Simulation summary

With r²SCAN, we obtain for ScTaCd2As2 [F222] a density of states within about 0.2 eV of the Fermi level of 0.711 states/eV per atom.

Calculations on cubic lanthanum orthoferrite (external pressure of 6 GPa) with WC yield a density of states within about 0.2 eV of the Fermi level of 0.489 states/eV per atom and a spin polarisation near the Fermi level of -64.32 %.

With r²SCAN, we obtain for Ta2Zr3CN4 [I4/mmm] a density of states within about 0.2 eV of the Fermi level of 0.288 states/eV per atom.

With GGA-PBEsol, we obtain for CoPt3Si4 [Pm] a density of states within about 0.2 eV of the Fermi level of 0.263 states/eV per atom.